amorphous Al74B26 oxide by r2SCAN+rVV10 (remark: a learned potential made the glass; this method failed its lab check; its conductivities tend to be low) => Allen-Feldman thermal conductivity (100 K) 0.486 W/(m K), Allen-Feldman thermal conductivity (150 K) 0.759 W/(m K), Allen-Feldman thermal conductivity (200 K) 0.969 W/(m K), Allen-Feldman thermal conductivity (250 K) 1.13 W/(m K), Allen-Feldman thermal conductivity (400 K) 1.39 W/(m K), Allen-Feldman thermal conductivity (500 K) 1.48 W/(m K)
Hf0.82Mg0.1La0.08O1.86 glass by r2SCAN+rVV10 (remark: a learned potential made the glass; this method failed its lab check; its conductivities tend to be low) => Allen-Feldman thermal conductivity (600 K) 0.991 W/(m K)
As0.23Te0.77 glass by r2SCAN+rVV10 (remark: a learned potential made the glass; this method failed its lab check; its conductivities tend to be low) => Allen-Feldman thermal conductivity (600 K) 0.137 W/(m K)
hafnium aluminum oxynitride glass (Al/(Hf+Al) = 0.41, N/(N+O) = 0.46) by r2SCAN+rVV10 (remark: a learned potential made the glass; this method failed its lab check; its conductivities tend to be low) => Allen-Feldman thermal conductivity (600 K) 0.936 W/(m K)
amorphous Sn15Ge12Se73 by r2SCAN+rVV10 (remark: a learned potential made the glass; this method failed its lab check; its conductivities tend to be low) => Allen-Feldman thermal conductivity (600 K) 0.141 W/(m K)
Al0.73La0.16Ti0.11O1.555 glass by r2SCAN+rVV10 (remark: a learned potential made the glass; this method failed its lab check; its conductivities tend to be low) => Allen-Feldman thermal conductivity (100 K) 0.446 W/(m K), Allen-Feldman thermal conductivity (150 K) 0.690 W/(m K), Allen-Feldman thermal conductivity (200 K) 0.879 W/(m K), Allen-Feldman thermal conductivity (250 K) 1.02 W/(m K), Allen-Feldman thermal conductivity (400 K) 1.25 W/(m K), Allen-Feldman thermal conductivity (500 K) 1.33 W/(m K)
B0.44Ge0.36Si0.2O1.78 glass by r2SCAN+rVV10 (remark: a learned potential made the glass; this method failed its lab check; its conductivities tend to be low) => Allen-Feldman thermal conductivity (600 K) 0.589 W/(m K)
silicon aluminum oxynitride glass (Al/(Si+Al) = 0.13, N/(N+O) = 0.76) by r2SCAN+rVV10 (remark: a learned potential made the glass; this method failed its lab check; its conductivities tend to be low) => Allen-Feldman thermal conductivity (100 K) 0.493 W/(m K), Allen-Feldman thermal conductivity (150 K) 0.800 W/(m K), Allen-Feldman thermal conductivity (200 K) 1.04 W/(m K), Allen-Feldman thermal conductivity (250 K) 1.22 W/(m K), Allen-Feldman thermal conductivity (400 K) 1.54 W/(m K), Allen-Feldman thermal conductivity (500 K) 1.65 W/(m K)
amorphous In64Sn24Ga12 oxide by r2SCAN+rVV10 (remark: a learned potential made the glass; this method failed its lab check; its conductivities tend to be low) => Allen-Feldman thermal conductivity (100 K) 0.444 W/(m K), Allen-Feldman thermal conductivity (150 K) 0.581 W/(m K), Allen-Feldman thermal conductivity (200 K) 0.676 W/(m K), Allen-Feldman thermal conductivity (250 K) 0.741 W/(m K), Allen-Feldman thermal conductivity (400 K) 0.842 W/(m K), Allen-Feldman thermal conductivity (500 K) 0.872 W/(m K)
As0.05Se0.51S0.44 glass by r2SCAN+rVV10 (remark: a learned potential made the glass; this method failed its lab check; its conductivities tend to be low) => Allen-Feldman thermal conductivity (100 K) 0.122 W/(m K), Allen-Feldman thermal conductivity (150 K) 0.127 W/(m K), Allen-Feldman thermal conductivity (200 K) 0.130 W/(m K), Allen-Feldman thermal conductivity (250 K) 0.131 W/(m K), Allen-Feldman thermal conductivity (400 K) 0.132 W/(m K), Allen-Feldman thermal conductivity (500 K) 0.132 W/(m K)
Si0.76La0.24O1.88 glass by r2SCAN+rVV10 (remark: a learned potential made the glass; this method failed its lab check; its conductivities tend to be low) => Allen-Feldman thermal conductivity (100 K) 0.369 W/(m K), Allen-Feldman thermal conductivity (150 K) 0.490 W/(m K), Allen-Feldman thermal conductivity (200 K) 0.575 W/(m K), Allen-Feldman thermal conductivity (250 K) 0.637 W/(m K), Allen-Feldman thermal conductivity (400 K) 0.752 W/(m K), Allen-Feldman thermal conductivity (500 K) 0.795 W/(m K)
amorphous In58Si25Mg17 oxide by r2SCAN+rVV10 (remark: a learned potential made the glass; this method failed its lab check; its conductivities tend to be low) => Allen-Feldman thermal conductivity (100 K) 0.385 W/(m K), Allen-Feldman thermal conductivity (150 K) 0.512 W/(m K), Allen-Feldman thermal conductivity (200 K) 0.599 W/(m K), Allen-Feldman thermal conductivity (250 K) 0.659 W/(m K), Allen-Feldman thermal conductivity (400 K) 0.754 W/(m K), Allen-Feldman thermal conductivity (500 K) 0.783 W/(m K)
amorphous Ta51Al31Zr18 oxide by r2SCAN+rVV10 (remark: a learned potential made the glass; this method failed its lab check; its conductivities tend to be low) => Allen-Feldman thermal conductivity (600 K) 0.915 W/(m K)
In0.11Ge0.48Se0.16S0.25 glass by r2SCAN+rVV10 (remark: a learned potential made the glass; this method failed its lab check; its conductivities tend to be low) => Allen-Feldman thermal conductivity (600 K) 0.255 W/(m K)
amorphous Zr42Hf25Ti25Ta8 oxide by r2SCAN+rVV10 (remark: a learned potential made the glass; this method failed its lab check; its conductivities tend to be low) => Allen-Feldman thermal conductivity (600 K) 1.07 W/(m K)
As0.13Sb0.17Te0.7 glass by r2SCAN+rVV10 (remark: a learned potential made the glass; this method failed its lab check; its conductivities tend to be low) => Allen-Feldman thermal conductivity (600 K) 0.144 W/(m K)